DFT results

At the CAM-B3LYP+SOC level, GeO₂ (germanium(IV) oxide) (C2/c) shows a calculated Eg of 8.40 eV. In experiments on GeO2 (rutile, P42/mnm), the band gap is 4.68 eV.
According to hybrid DFT (HSE06), Ga₃N₂P (I4̄m2) has a calculated Eg of 0.65 eV.
According to HISS+SOC, SnSrP₂O₈ (P3̄) has a calculated Eg of 7.24 eV. Experiment gives SnSrP2O8 (phase not stated) an optical gap of 3.76 eV (UV absorption edge, UV-Vis absorption).
At the DFT (r2SCAN) level, In₃B₂As₅ (Imm2) shows a calculated Eg of 0.18 eV.
At the hybrid DFT (HSE06) level, Al₂Sr₂Si₂PN₅ (P1) shows a calculated Eg of 3.82 eV.
According to DFT-PBEsol, GaInO₃ II has a calculated Eg of 1.51 eV. When GaInO3 (β-Ga2O3 type, C2/m) is measured, the band gap is 3.3 eV (approximate).
According to hybrid DFT (HSE06), BiAuKCs (Ama2) has a calculated Eg of 1.32 eV.
At the r²SCAN-L level, delafossite copper indium oxide shows a calculated Eg of 0.54 eV.
According to HISS, TiP₄ (C2/m) (on the lattice of VP4) has a calculated Eg of 0.00 eV.
At the GW (G₀W₀@HSE06) level, ordered CaHg₀.₅Zn₀.₅S₂ (R3m) shows a calculated Eg of 2.36 eV.
At the TM level, Ni₂WTi₃ (P4/mmm) shows a calculated Eg of 0.00 eV.
At the hybrid DFT (HSE06) level, Ga₃BAs₂Sb₂ (Pmm2) shows a calculated Eg of 0.29 eV.
At the hybrid DFT (HSE06) level, ThAg₂K₂S₄ (C2/m) (+1.6% uniaxial strain along [100], other dimensions held) shows a calculated Eg of 2.43 eV.
At the hybrid DFT (HSE06) level, Al₃B₂P₃As₂ (R3m) (-1.5% biaxial strain in the (0001) plane) shows a calculated Eg of 0.79 eV.
At the DFT-PBEsol level, wurtzite carborundum (-0.8% uniaxial strain along [1-100]) shows a calculated Eg of 2.04 eV. As measured, unstrained SiC (2H, P63mc) has a band gap of 3.2 eV.
At the hybrid DFT (HSE06) level, ordered Hf₀.₅Ti₀.₅PdCuAl (P4̄m2) shows a calculated Eg of 0.00 eV.